Calculated properties

Task: estimate the r2SCAN on HSE06 geometries result for the titanium–sulfur complex (Ti_Al–S_N) in wurtzite aluminum nitride (charge +1, spin 1/2, about Cs symmetry, nucleus: N with 3 Al at 1.88 to 1.91 Å and 1 Ti at 1.91 Å, 1.91 Å from the atom with the most spin).
Answer: ¹⁴N nuclear quadrupole coupling constant -1.15 MHz and net unpaired spin inside the atomic Voronoi polyhedron -0.014 electrons

Q: What does r2SCAN+rVV10 give for the band of the antisymmetric C-H stretch of CH3 bonded to N (the higher in wavenumber of 2 such; 2 modes per cell) at the reacting site after the step SiMe3(NMe2) → SiMe3* + NMe2* on bare (110) facet of InP (slab model with a cell area of 1.5 nm²) (remark: the product may have lower forms)?
A: The minimum harmonic wavenumber among the band's modes is 3036 1/cm and the harmonic vibrational frequency of the band's highest mode is 3045 1/cm.

Q: What does HSE06 on r2SCAN+rVV10 geometries give for polar orthorhombic (Pca21) HfO2 with Sc on 6.25% of the cation sites and compensating vacancies on 1.56% of the O sites ((001) film, +2% biaxial strain, Hf30Sc2O63 SQS cell, homogeneous polarization switching via Pbcm with O crossing the cation planes) (remark: not checked against measurements)?
A: The energy barrier to polarisation reversal, ΔEb is 201.7 meV per formula unit.

Task: estimate the HSE06-D3(BJ)//r2SCAN+rVV10 result for the etch step (*Ge)GeF3 + H(g) → *Ge• + GeHF3(g) (H• breaking the last Ge-Ge back bond; once the site has reacted with 2 F2) on Ge(110), with one F on each top Ge atom (1.36 nm² cell) (remark: not checked against measurements; other bonds change too).
Answer: reaction energy from the separated reactants to the separated products -1.84 eV, ΔE from separated reactants to adsorbed products, prior to desorption -2.37 eV and desorption energy (E_des) of the gas-phase product 0.53 eV